Q: What does PBEsol give for AlGa$_2$Sr$_2$ [#12]?
A: The minimum nearest-neighbour distance is 2.692 Å.

Task: estimate the r²SCAN result for Cl$_2$CoS$_2$ [#12].
Answer: minimum nearest-neighbour distance 2.035 Å

Task: estimate the HSE06 result for Ca$_5$O$_6$Sr [#12].
Answer: minimum nearest-neighbour distance 2.357 Å

Task: estimate the r²SCAN result for CuMg$_3$Sr [#11].
Answer: minimum nearest-neighbour distance 2.738 Å

Task: estimate the r²SCAN result for V10Mn [C2/m].
Answer: minimum nearest-neighbour distance 2.488 Å

Q: What does HSE06 give for Au$_2$CsF$_7$ [#15]?
A: The minimum nearest-neighbour distance is 1.887 Å.

Task: estimate the r²SCAN result for GeInTe$_3$ [#11].
Answer: minimum nearest-neighbour distance 2.759 Å

Task: estimate the r²SCAN result for IrPTe [#14].
Answer: minimum nearest-neighbour distance 2.360 Å

Task: estimate the r²SCAN result for Co$_2$Hf$_3$Si$_4$ [#12].
Answer: minimum nearest-neighbour distance 2.231 Å

Q: What does r²SCAN give for Fe5Pd7 [C2/m]?
A: The minimum nearest-neighbour distance is 2.544 Å.

Task: estimate the PBEsol result for ZrTaC2 [C2/m].
Answer: minimum nearest-neighbour distance 2.235 Å

Q: What does HSE06 give for Mg$_2$Te$_3$Zn [#9]?
A: The minimum nearest-neighbour distance is 2.672 Å.

Task: estimate the r²SCAN result for Sr4RhAg [C2/c].
Answer: minimum nearest-neighbour distance 3.068 Å

Q: What does HSE06 give for HgTe$_3$Zn$_2$ [#9]?
A: The minimum nearest-neighbour distance is 2.656 Å.

Task: estimate the r²SCAN result for AuPdSb$_2$Sn$_6$ [#5].
Answer: minimum nearest-neighbour distance 2.743 Å

Q: What does r²SCAN give for C$_4$MoTi$_2$W [#12]?
A: The minimum nearest-neighbour distance is 2.158 Å.